First-principles data

[r2SCAN with semicore states] amorphous phase of In-Ga-Zn-O with 1:3:6 cation stoichiometry, Zn atom (bonded to 4 O at 1.89 to 2.21 Å), defect-free quenched configuration #3 (remark: such values missed their lab check; a learned potential made the glass): quadrupole coupling C_Q of ⁶⁷Zn = 34.5 MHz
[ωB97M(2)//PBE0-D3(BJ)] the gas-phase reaction Be(OtBu)2 → Be(OtBu) + OtBu (remark: not checked against measurements): bond dissociation enthalpy at 298 K = 512.6 kJ/mol
[PBEsol (partly with r2SCAN force constants) + T-matrix and Boltzmann transport] wurtzite GaN, substitutional Ge impurity at the Ga site, direction-averaged, defect charge +1, carrier-phonon scattering not included (remark: the same calculation in r2SCAN missed its lab check on dopants that give free carriers; the defect's scattering is probably a little low): lattice thermal conductivity at 300 K (1e17 defects/cm³) = 224 W/(m K), lattice thermal conductivity at 300 K (1e18 defects/cm³) = 224 W/(m K), lattice thermal conductivity at 300 K (1e19 defects/cm³) = 221 W/(m K), lattice thermal conductivity at 300 K (1e20 defects/cm³) = 201 W/(m K), lattice thermal conductivity at 300 K (1e21 defects/cm³) = 138 W/(m K)
[CCSD(T)//ωB97X-D3(BJ)] abstraction SiH3CH3(g) + OH(g) → SiH3CH2(g) + H2O(g): reaction enthalpy at 298 K = -71.2 kJ/mol
[RPBE on rescaled rev-vdW-DF2 geometries] F_Ir defect 2.3 Å beneath the Al/Ir-terminated (110) surface of IrAl, structural relaxation displaces fluorine from the site (remark: the same calculation in rev-vdW-DF2 missed its lab check on pure metals): substitution energy (F taken from gaseous HF minus ½ H2, Ir returned to solid Ir) = 2.57 eV, segregation energy (from the like site 4.4 Å deep, negative if this site is favored) = -0.52 eV
[r²SCAN] amorphous phase of In-Ga-Zn-O with 3:1:1 cation stoichiometry, O atom (bonded to 2 In and 2 Ga; 2.35 Å from the defect) at interstitial H (charge -1; as H on metal; nearest metals Ga at 1.7 Å, In at 1.8 Å, Zn at 2.7 Å, In at 3.2 Å and In at 3.3 Å) (remark: not checked against measurements; a learned potential made the glass; usually not the lowest form at this charge; without the cell's charged background, about 0.2 eV higher per unit of positive charge; with the core hole its sign may differ): initial-state O 1s binding-energy shift (relative to its element's mean in the defect-free film) = 0.28 eV, initial-state O 1s binding-energy shift (relative to the same atom without the defect) = -0.36 eV
[transition-state theory on optB88-vdW//r2SCAN+rVV10] clean Ru(0001) surface, reaction [S]* + Hf(NMe2)4 → NMe2* + [S]Hf(NMe2)3* (Hf(NMe2)4 = tetrakis(dimethylamido)hafnium) at a full inhibitor layer of benzenethiol (bound by PhSH → C6H5* + S* + ½ H2; 1.9 per nm²), at a gas pressure of 10 Pa, in a 1.57 nm² simulation cell (remark: not checked against measurements; from a constrained structure, not a true saddle; the product can fall back, so it assumes a further step that takes 1 s; with estimated vibrations): log10 of the net rate per site in s⁻¹, ignoring competing reactions (150 °C) = -23.3, log10 of the net rate per site in s⁻¹, ignoring competing reactions (250 °C) = -22.7, log10 of the net rate per site in s⁻¹, ignoring competing reactions (350 °C) = -22.2
[LAK on r2SCAN geometries] a-InZnO (In:Zn = 1:1), 36 Zn atoms, defect-free quenched configuration #2 (remark: such values missed their lab check; a learned potential made the glass): mean size of the quadrupole coupling C_Q of ⁶⁷Zn (over all) = 20.3 MHz, mean size of the quadrupole coupling C_Q of ⁶⁷Zn (over the 30 bonded to 4 O) = 20.8 MHz, mean size of the quadrupole coupling C_Q of ⁶⁷Zn (over the 6 bonded to 5 O) = 17.7 MHz
[RPBE//rev-vdW-DF2] the reaction BHN(CH3)2* → N(CH3)2* + BH* on Mo(110): activation barrier from the adsorbed reactant = 1.36 eV
[LAK on r2SCAN geometries] a-GaZnO (Ga:Zn = 2:1), O atom (neighbours Ga at 1.83 Å (which has 4 O), Ga at 1.84 Å (3 O), Zn at 2.07 Å (5 O); 3.01 Å from the defect) at an O vacancy (charge +1; the missing O was bonded to 3 Ga; nearest metals Ga at 1.8 Å, Ga at 1.8 Å, Ga at 2.6 Å, Ga at 3.5 Å and Ga at 3.5 Å) (remark: a learned potential made the glass; this form is never the stable one in HSE06): net s spin on the atom (in its PAW sphere) = 0.006 electrons, net p spin on the atom (in its PAW sphere) = 0.059 electrons
[LAK on r2SCAN geometries] a-InZnO (In:Zn = 1:5), O atom (bonded to 4 Zn; to 5 Zn without the defect; 2.98 Å from the defect) at an O vacancy (charge 0; the missing O was bonded to 4 Zn; nearest metals Zn at 1.4 Å, Zn at 1.7 Å, Zn at 2.1 Å, Zn at 2.5 Å and Zn at 3.6 Å) (remark: such values missed their lab check; a learned potential made the glass): quadrupole coupling C_Q of ¹⁷O = -2.85 MHz
[r2SCAN+rVV10] short-circuited Pt(111)/wurtzite Al0.67Sc0.33N(0001)/Pt(111) capacitor, 8 cation planes thick, ordered alloy with zigzag chains of the rarer cation, at -1% biaxial strain, fcc Pt strained to fit the film, abrupt single-domain model, at the interface that the polarization points toward (remark: not checked against measurements): distance from the film's outermost cations to the electrode's first plane = 2.43 Å, buckling of the electrode's first plane = 0.11 Å, Bader charge of the nearer half of the electrode = -5.51 e/nm², mean Bader charge of the film's outermost N = -2.18 e, greatest height of the film's N beyond its outermost cations = -0.50 Å
[r2SCAN+rVV10] one Co atom on free-standing monolayer 1H-MoTe2 with one Te vacancy in the upper face (remark: not checked against measurements; assumes that the spin changes freely): barrier to pass through the sheet from where it lands (from above) = 2.49 eV, barrier to pass through the sheet from where it lands (from below) = 0.07 eV
[ωB97M-V//ωB97X-D3(BJ)] reaction SeCl(NH2)(g) + e⁻ → SeCl⁺(g) + NH2(g) + 2e⁻ (remark: not checked against measurements): thermochemical threshold energy at 0 K = 11.91 eV
[r2SCAN ΔSCF] monoclinic ZrO2(010) between TiN(001) electrodes with 5.5 more O per nm², Zr atom (bonded to 8 O at 2.08 to 2.51 Å; 2.1 Å from the defect's centre; 3.1 Å into the monoclinic ZrO2(010) from the electrode's outer plane) at an O vacancy (2.0 Å into the monoclinic ZrO2(010) from the electrode's outer plane) in a stack (remark: atoms' shifts narrowly missed their lab check; one small model of the interface; includes a wider rearrangement of the stack; atoms move off their sites; the defect has rebonded away from its first site; a final state screened by an electron from the metal, up to 1 eV under the poorly screened one; the oxide's binding energies are probably too high): difference of the Zr 3d binding energy from that of gaseous ZrF4 (the solid's counted from the Fermi level, and the gas's from the vacuum level) = -8.86 eV
[r2SCAN+rVV10] a shorted capacitor of tetragonal (P4mm) PbZr0.5Ti0.5O3 (001) between IrO2-ended SrIrO3(001) electrodes, 17 cation planes thick, ending in PbO, ordered alloy, cubic perovskite SrIrO3 strained to fit the film, abrupt single-domain model (remark: this method missed its lab check; sensitive to spin; includes any change in the interface's bonding): change in the electron barrier on polarization switching (pointing away from the electrode minus toward it) = 1.21 eV, change in the electron barrier on polarization switching (pointing away from the electrode minus toward it, scaled to a thick film) = 1.37 eV, effective screening length = 0.072 Å
[HSE06] B4 OZn, complex formed by a substitutional Cu impurity at the Zn site and a Zn vacancy, charge -2, spin 1/2, about Cs symmetry, nucleus: O with 4 Zn at 1.96 to 1.99 Å, 4.87 Å from the atom with the most spin, mean of 2 alike: isotropic ¹⁷O hyperfine coupling a = -1.16 MHz, axial ¹⁷O hyperfine coupling b (A∥ = a + 2b) = -0.38 MHz, net spin on the atom (in its Voronoi cell) = 0.002 electrons, net p spin on the atom (in its PAW sphere) = 0.001 electrons
[RPBE//rev-vdW-DF2] reaction SiH3OCH(CH2N(CH3)2)(CH3)* → SiH2OCH(CH2N(CH3)2)(CH3)* + H* on Ni/Si-terminated NiSi(010) (axes b < a < c) (remark: not checked against measurements): reaction energy (each species adsorbed separately) = -0.76 eV
[harmonic transition-state theory on r2SCAN+rVV10//rev-vdW-DF2] reaction Rh(EtCp)(chd)* + O* → Rh(EtCp)* + cyclo[CH(O)CH2CH2CHCHCH]* on Rh(111), chd: 1,3-cyclohexadiene (remark: the same calculation in rev-vdW-DF2 missed its lab check on barriers; the path may rise further; only an estimate, as no saddle converged; the slab's lower magnetic state isn't used): log10 of the forward rate constant in s⁻¹ (200 °C, per site at unit coverages) = 5.6, log10 of the forward rate constant in s⁻¹ (300 °C, per site at unit coverages) = 6.8, log10 of the forward rate constant in s⁻¹ (400 °C, per site at unit coverages) = 7.7, log10 of the backward rate constant in s⁻¹ (300 °C, per site at unit coverages) = -7.6
[HSE06 on r2SCAN geometries] amorphous InGaZnO4 (a-InGaZnO4), Ga atom (bonded to 4 O; 3.60 Å from the defect) at an O vacancy (charge +2; the missing O was bonded to 1 Ga and 2 Zn; nearest metals Zn at 2.6 Å, Zn at 2.8 Å, Zn at 2.9 Å, Ga at 2.9 Å and Ga at 3.5 Å) (remark: such values missed their lab check; a learned potential made the glass; the sign means little, as η is near 1): quadrupole coupling C_Q of ⁷¹Ga = 20.7 MHz
[ωB97M-V/SMD//B3LYP-D4] aqueous reaction Si(OH)2NH(SiH2NH)2 (ring cluster model of silicon nitride) + HF with Si–N cleavage at Si(OH)2-NH, 3 additional explicit water molecules, 1 M etchant, associative mechanism (remark: this method missed its lab check): electronic energy of the reactant complex relative to the separated reactants = -41.6 kJ/mol, electronic energy of the first transition state relative to the separated reactants (Si-F forms) = -23.5 kJ/mol, electronic energy of the intermediate relative to the separated reactants (adduct) = -83.4 kJ/mol, electronic energy of the second transition state relative to the separated reactants (Si-N breaks) = -70.5 kJ/mol, electronic energy of the product complex relative to the separated reactants = -106.2 kJ/mol
[r2SCAN+rVV10] clean monoclinic HfO2(001) surface, surface Hf atom (bonded to 4 O, and to 2 F of the adsorbate; 0.8 Å below the adsorbate-free surface's top heavy atom) beside reacted WF6 (split into F5OW (with O from the slab, on Hf) and F (on Hf)), adsorption density 0.95 nm⁻² (remark: the surface is metastable, as it has a lower form; other products may be lower): shortest bond length Hf-O = 1.91 Å, longest bond length Hf-O = 2.15 Å, shortest bond length Hf-F (to the adsorbate) = 2.10 Å, longest bond length Hf-F (to the adsorbate) = 2.31 Å
[HSE06] corundum (Al2O3), complex formed by a substitutional N impurity at the O site and a substitutional N impurity at the O site, charge -1, spin 1/2, about C1 symmetry, nucleus: Al with 5 O at 1.87 to 2.01 Å and 1 N at 1.98 Å, 1.98 Å from the atom with the most spin (remark: the sign means little, as η is near 1): quadrupole coupling eQVzz/h of ²⁷Al = -3.61 MHz, field-gradient asymmetry η = 0.98
[r2SCAN-D4//ωB97X-D3(BJ)] the gas-phase dissociative ionization e⁻ + Ge(CH2tBu)Cl3 → GeCl3⁺ + CH2tBu + 2 e⁻ (remark: not checked against measurements): thermochemical threshold energy at 0 K = 11.55 eV